With r2SCAN molecular dynamics, we obtain for the recoil ejection of F from the surface of monoclinic HfO2(-111) after fluorination to a coverage of 18.3 F/nm² (11.14 eV recoil of the topmost F atom (1 F-Hf bond to the surface) at 50° to the outward normal, random open azimuth, 1.31 nm² supercell, 0 K, one trajectory) a normal kinetic energy of the F atom at 7.96 fs of 3.12 eV, a normal kinetic energy of the F atom at 18.35 fs of 1.97 eV, a normal kinetic energy of the F atom at 30.29 fs of 1.53 eV, a normal kinetic energy of the F atom at 43.11 fs of 1.35 eV and a normal kinetic energy of the F atom at 57.76 fs of 1.20 eV.